Computed values

intermetallic Ti3Cu4In [P4/mmm], neutral V_In defect, 32-atom supercell, referenced to the pure elements by PET-OMat-S (machine-learned potential) => formation energy E_f 1.92 eV
Ga5AlP2Sb4 [P1], neutral P_Sb defect (next to 4 Ga), 24-atom supercell, referenced to the pure elements by GGA-PBEsol => formation energy E_f -0.34 eV
K3AuBr2 (potassium gold bromide) [Immm] by MACE-MPA-0 (machine-learned potential) => bulk modulus B_0 15 GPa
Ti2GeN [R-3m], (11-20) surface, t_film = 9.0 Å by r²SCAN => mean nearest-neighbour distance 2.189 Å, vertical distance between the film's topmost and bottommost nuclei 7.460 Å, shortest nearest-neighbor distance 1.969 Å
Ga2Al5PAs6 [Cm] by GGA-PBEsol => calculated largest energy gap near the Fermi level 1.290 eV, calculated electronic gap between occupied and empty levels 1.290 eV
In3AlO6 [P-6m2], Se substituting for O (next to 4 In), 1 in 18 by r²SCAN => a-axis lattice constant 3.330 Å, c-axis lattice parameter 13.56 Å, mean dopant-site bond length (CN = 4) 2.715 Å, change in cell volume per atom 6.724 %
In3AlPSb3 [R3m], Bi_Sb defect (next to 1 Al and 3 In), 8.33% Bi doping by HSE => density of states within about 0.4 eV of the Fermi energy 0.044 states/eV per atom
Cs4Pd2Te3Se [Pm] by HSE => polycrystalline shear modulus in the Voigt-Reuss-Hill approximation 5.63 GPa, VRH-averaged elastic modulus E 15.55 GPa, ν_H 0.382, longitudinal wave velocity of the polycrystalline aggregate 2.338 km/s, aggregate shear-wave velocity V_S 1.022 km/s, θ_D from elastic constants 102.9 K
intermetallic Ta6W5Al [Immm], (001) surface, t_film = 20.5 Å by HSE => density of states within about 0.2 eV of the Fermi energy 0.562 states/eV per atom
Mg4PdZn2 [R-3m], Pb substituting for Mg (7-fold site), 1 in 16 by GGA-PBEsol => density of states within about 0.4 eV of the Fermi energy 0.332 states/eV per atom
intermetallic Mo3Co3Al2 [R32], Zn_Al defect, sublattice concentration 1/8 by HSE => density of states within about 0.4 eV of the Fermi energy 0.580 states/eV per atom
SrCaCu2P2 (strontium calcium copper phosphide) [P-3m1], (11-20) surface, t_film = 8.0 Å by HISS => calculated energy gap 1.60 eV